{"compound": "Sc2VRh5B2", "space_group": "P4/mbm", "system": "neutral Rh vacancy (4-fold site), 40-atom cell", "method": "DFT (r2SCAN)", "mean outward shift of the defect site's first shell of neighbours [Å]": -0.086, "largest shift of a host atom [Å]": 0.097}
{"compound": "Hf1 Mg3 N6 Ti2 (010)", "space_group": "C2/m", "system": "9.2 Å film", "method": "hybrid DFT (HSE06)", "calculated band gap [eV]": 2.13}
{"compound": "L12 Fe3Pt", "space_group": "Pm-3m", "method": "PBEsol+DMFT", "largest lasting moment of a d shell in the paramagnet [μB]": 1.920, "largest instantaneous moment of a d shell [μB]": 2.465}
{"compound": "Ba2 Sr2 Zn1 (101)", "space_group": "I4/mmm", "system": "12.1 Å film", "method": "PET-OMAD-S (machine-learned potential)", "surface energy [J/m2]": 0.36}
{"compound": "Ag5 As2 Na1 S8", "space_group": "Pm", "method": "DFT (r2SCAN)", "median energy of the optical transitions [eV]": 4.907, "energy of mixing from Ag3AsS4 and Na3AsS4 in the Pmn21 structure [meV/atom]": -2.858}
{"compound": "Co8 V1", "space_group": "I4/mmm", "system": "neutral Vac_Co defect (next to 11 Co and 1 V), 27-atom cell, V-rich", "method": "DFT (PBEsol)", "remark": "doubtful", "formation energy [eV]": 2.08}
{"compound": "Au1 Pd1 Sn1 (110)", "space_group": "I4mm", "system": "7.5 Å film", "method": "HSE12s", "remark": "doubtful", "work function [eV]": 4.55}
{"compound": "LaCo4B", "space_group": "P6/mmm", "system": "Ba substituting for La (20-fold site), 1 in 6", "method": "r²SCAN+rVV10", "density of states within about 0.4 eV of the Fermi level [states/eV per atom]": 0.793, "spin polarisation near the Fermi level [%]": -54.99, "net spin moment of the cell [μB]": 25.46, "largest spin moment on one atom [μB]": 1.952}